We ran rev-vdW-DF2 on r²SCAN+rVV10 geometries on one He atom in glassy SiO₂ (at one cell's lowest site, centred 3.23 Å from the nearest atom of the undisturbed glass, closest contact He to O 3.23 Å) (remark: not checked against measurements; a learned potential made the glass) and found that its gas insertion energy E_ins (w.r.t. the free gas, negative for binding) is -0.06 eV. When cyclo[CH(SiI)CHCHCHCH]/NiSi₂(111) adsorption system (Si-terminated surface) is calculated with r²SCAN+rVV10//rev-vdW-DF2 (remark: the same calculation in rev-vdW-DF2 missed its lab check), the E_form using HI, SiH₄, CH₄ and H₂ gases as references is 4.49 eV. We ran PBE0-D3(BJ)/SMD//B3LYP-D4 on the aqueous reaction H10N6Si4 (SMILES N1[SiH]2N[SiH]3N[SiH]1N[SiH](N2)N3) + H2O → H12N6OSi4 (SMILES N[SiH]1N[SiH]2N[SiH](O)N[SiH](N1)N2) (undissociated molecules at 1 mol/L in pure water, no explicit solvent) (remark: checked against only a few measurements) and found that its Gibbs free energy of reaction at 25 °C is -89.3 kJ mol⁻¹. When the product complex of the gas-phase ligand exchange Ti(N(CH3)2)3Cp + BH3 → TiH(N(CH3)2)2Cp + BH2N(CH3)2 (singlet) is calculated with ωB97X-D3(BJ), the B–N distance (bond formed in the reaction) is 1.59 Å and the Mayer bond order (MBO) of the B–N bond created during the reaction is 0.74.